The complex of an interstitial C atom and a substitutional P_Cu defect in Cu in #225 (108-site supercell, pair distance 1.75 Å, no shared host neighbors, C coordinated to 4 Cu) was studied in RPBE on rescaled r2SCAN geometries (remark: not checked against measurements), where its binding energy Eb (positive values indicate an attractive interaction) equals 0.334 eV. Within PBEsol ΔSCF on r2SCAN+rVV10 geometries, an O atom (bonded to 2 H, and to Si of the surface) of intact adsorbed H2O on unpassivated silicon (100) in the p(2×2) tilted-dimer structure (surface concentration Γ = 0.85 nm⁻²) (remark: not checked against measurements) is found to have an O 1s BE shift from O with 2 bonded H neighbors in H₂O vapor of -0.11 eV.